Computed values

[r²SCAN+rVV10 shifted to the HSE06 gap] Cu2CdI2Br2 (P2): calculated absorption onset relative to the band gap = 0.06 eV, direct absorption edge (α = 10 μm⁻¹) = 3.58 eV, absorption coefficient at 589 nm from direct transitions = 0.00 per μm, limiting efficiency of a 0.5-micrometre-thick solar cell based on the direct absorption spectrum = 13.9 %
[r²SCAN shifted to the HSE06 gap] Pt5In2S6 (P21/c): calculated absorption onset relative to the band gap = 0.20 eV, direct absorption edge (α = 10 μm⁻¹) = 1.25 eV, absorption coefficient at 589 nm from direct transitions = 36 per μm, limiting efficiency of a 0.5-micrometre-thick solar cell based on the direct absorption spectrum = 16.0 %